Calculated properties

compound & space group & case & theory & remark & energy of formation [eV] \\
\hline
Sn₃PtS₆Se₂ & P3m1 & neutral Pt on the S site (site 2 of 6), 36-atom supercell, referenced to the pure elements & rMS-RPBEl & doubtful: it includes the strain energy of another functional's geometry & 1.11 \\
TiPtAuCu & I-4m2 & neutral Cu on the Ti site, 32-atom supercell, referenced to the pure elements & r2SCAN & - & 1.19 \\
V₆SiC₃ & P2₁/m & neutral vanadium vacancy (site 3 of 6), 40-atom supercell, referenced to the pure elements & OFR2 & doubtful: it includes the strain energy of another functional's geometry & 2.20 \\
BeCdHgS₃ & P3m1 & neutral Hg vacancy, 24-atom supercell, referenced to the pure elements & vdW-DF3-opt2 & doubtful & 1.72 \\
Sn5Ge2Si3 & Imm2 & neutral Sn-on-Ge antisite (site 2 of 2), 30-atom cell, from the pure elements & PET-OMat-S (machine-learned potential) & - & 0.07 \\
Pd₂CuSn & Pmmm & neutral Cu vacancy (next to 8 Pd and 4 Sn), 32-atom supercell, referenced to the pure elements & HSE06 & doubtful: it includes the strain energy of another functional's geometry & 0.45 \\
SrAg₂Al₅ & Immm & neutral Al vacancy (2-fold site), 32-atom supercell, referenced to the pure elements & r2SCAN & - & 0.76 \\
EuRu₂P₂ & I4/mmm & neutral B interstitial, 25-atom supercell, referenced to the pure elements & HSE06 & doubtful: it includes the strain energy of another functional's geometry & 2.73 \\
La₂ZrRh₄Sb₃ & P-4m2 & neutral Sb vacancy (4-fold site), 30-atom supercell, referenced to the pure elements & r2SCAN & - & 4.17 \\
Ga6PAs2Sb3 & Cm & neutral Ga vacancy (next to 2 As and 2 Sb), 36-atom cell, from the pure elements & HSE06 & doubtful: it includes the strain energy of another functional's geometry & 3.21 \\
Zr₆Pb₂O & P4/mnc & neutral Pb vacancy, 36-atom supercell, referenced to the pure elements & MACE-MPA-0 (machine-learned potential) & doubtful & 2.72 \\
BaRh₂B₂ & I4/mmm & neutral B self-interstitial, 25-atom supercell, referenced to the pure elements & BLYP & doubtful: it includes the strain energy of another functional's geometry & 0.82 \\
Sn₃Ge₂Si₃ & P3m1 & neutral Ge self-interstitial, 32-atom supercell, referenced to the pure elements & PBEsol & doubtful & 2.30 \\
PtPd6Au & P4/mmm & neutral Pd vacancy (next to 4 Au and 8 Pd), 32-atom cell, from the pure elements & r2SCAN & - & 0.98 \\
perovskite KNiF3 & Pm-3m & neutral Ni vacancy, 40-atom cell, from the pure elements & r2SCAN & doubtful: two programs disagree under PBEsol & 4.89 \\
NbRhP & Pnma & neutral Nb on the Rh site, 24-atom supercell, referenced to the pure elements & r2SCAN & - & 0.82 \\
YLuF₆ & Fm-3m & neutral F vacancy, 32-atom supercell, referenced to the pure elements & LAK & doubtful: it includes the strain energy of another functional's geometry & 7.14 \\
Au₄In₃Sb & I4/mmm & neutral Au on the Sb site, 32-atom supercell, referenced to the pure elements & PBEsol & doubtful & 0.70 \\
BaY₂O₄ & Fd-3m & neutral Ba vacancy, 28-atom supercell, referenced to the pure elements & PBEsol & - & 8.80 \\
ScCu2Zn10 & P-1 & neutral Zn vacancy (14-fold site), 26-atom cell, from the pure elements & PBEsol & - & 1.17 \\
BSF & Amm2 & neutral S self-interstitial, 24-atom supercell, referenced to the pure elements & PET-OMat-S+D3(BJ) (machine-learned potential) & doubtful & 0.74 \\
PdCuIn₄ & I422 & neutral N interstitial, 24-atom supercell, referenced to the pure elements & WC & doubtful: it includes the strain energy of another functional's geometry & 0.84 \\
Cd2SeTe & Pmm2 & neutral Cd vacancy (site 1 of 6), 24-atom cell, from the pure elements & MS-B86bl & doubtful: it includes the strain energy of another functional's geometry & 3.25 \\
TiTa2Nb3C3 & R3 & neutral Ti vacancy, 36-atom cell, from the pure elements & HSE06 & doubtful: it includes the strain energy of another functional's geometry & 5.93 \\